Computed values

With DFT-r2SCAN, we obtain for PdAs2O6 (palladium metaarsenate) (P-31m) a mass density of 6.15 g cm⁻³ and an E_compound − E_competing phases of -22 meV/atom.
With r²SCAN+rVV10, we obtain for NaPO3 (sodium metaphosphate) (P21) a min. optical phonon freq. (Γ point) of 86 cm^-1 and an ω_max(Γ) with LO–TO splitting of 1362 cm^-1.
With PBEsol, quasi-harmonic to first order, we obtain for ErYbMg2 (P4/mmm) an average linear thermal expansion coefficient at 300 K (PBEsol) of 17.1 ppm/K, an average linear thermal expansion coefficient from 300 to 1000 K calculated with PBEsol of 17.8 ppm/K, a GGA-PBEsol mean Grüneisen coefficient at 300 K of 1.19 and a PBEsol temperature derivative of pressure at constant volume at 300 K of 1.85 MPa/K.
With r²SCAN+rVV10, we obtain for LiCu3HfTe4 (lithium copper hafnium telluride) (P-43m) an enthalpy of formation of -0.5 eV atom⁻¹.
With DFT-r2SCAN, we obtain for Ba3In2N4 (barium indium nitride) (Pnna) an enthalpy of formation of -0.5 eV atom⁻¹.
Calculations on Sc2Pd6H (P4/mmm) with DFT-r2SCAN yield a mass density of 9.49 g cm⁻³, an E_compound − E_competing phases of -27 meV/atom, an E_coh of 4.69 eV atom⁻¹ and a density of states at the Fermi energy of 0.20 per eV per atom.
With DFT-r2SCAN, we obtain for P2S6Sn (R3) a conduction-band effective mass of 0.58 mₑ.
With DFT-r2SCAN, we obtain for Na2ZnTiO4 (sodium zinc titanium oxide) (Pc) an enthalpy of formation of -2.4 eV atom⁻¹.
With DFT-r2SCAN, we obtain for CdAs2O6 (cadmium metaarsenate) (P-31m) an enthalpy of formation of -1.4 eV atom⁻¹.
Calculations on alpha-sodium metavanadate with r²SCAN+rVV10 yield a mean refractive index change per unit pressure of 15.25 10⁻³ per GPa, a largest stress-optical coefficient of 16.39 per TPa, a highest AO figure of merit for longitudinal acoustic waves of 11.4 10⁻¹⁵ s³/kg and a highest value of the Brillouin figure n⁷p²/(ρv) of 399 10⁻⁹ m² s/kg.
With DFT-r2SCAN, we obtain for Li18Cu12P13 (lithium copper phosphide) (R3) an enthalpy of formation of -0.5 eV atom⁻¹.
Calculations on full-Heusler LuPbPd2 with DFT-r2SCAN yield a calculated E_g of 0.0 eV.
With DD-r²SCANH with spin-orbit coupling, we obtain for CaP2Se6Sn (P-1) an offset of the lowest direct gap above the band gap computed with DD-r²SCANH of 0.14 eV.
With DFT-r2SCAN, we obtain for RbNaSnF6 (rubidium sodium tin fluoride) (Pbcn) an ε_inf of 2.00.
With rev-vdW-DF2, we obtain for CsBiF4 (cesium bismuth fluoride) (P21) a calculated E_g of 3.9 eV.
Calculations on CuTaCl6 (copper tantalum chloride) (R-3) with DFT-r2SCAN yield an average volume per atom of 23 Å^3/atom.